Simulation summary

PtZnAl4, (100) film, about 9 Å thick, with In for the outermost Al by PBE -> density of states within about 0.2 eV of the Fermi level 0.480 states/eV per atom
ReRu3 (P63/mmc), (0001) surface, 8.7 Å film by PBE -> mean distance to the nearest neighbour 2.568 Å, distance between the film's outermost nuclei 6.369 Å, shortest distance between two atoms 2.556 Å
InGaAl2N4 (Pm) by rSCAN -> volume 11.8 Å³ per atom
CaPd2Si2(100) (#139), 6.2 Å thick film by PET-OMAD-S (machine-learned potential) -> surface energy 1.20 J/m²
BiCuSeO (P4/nmm), Co substituting for Cu, 1 in 8 by r²SCAN (remark: doubtful: the moment doesn't fit the electron count, so bands are partly filled on this k-mesh) -> calculated widest gap near the Fermi level 0.282 eV, calculated gap between filled and empty levels 0.000 eV [experiment: undoped BiCuSeO (ZrSiCuAs type, P4/nmm): band gap = 0.8 eV (indirect)]
Os (#194) by r²SCAN -> density of states within about 0.2 eV of the Fermi level 0.561 states/eV per atom, mean Fermi velocity 8.326 10⁵ m/s
Si4C3Sn (#6) by PBEsol -> mean distance from C to its 4 nearest neighbours 1.873 Å
TaS2 (#166), 2D sheet, 1 layer thick by rSCAN -> density of states at the Fermi level 0.453 states/eV per atom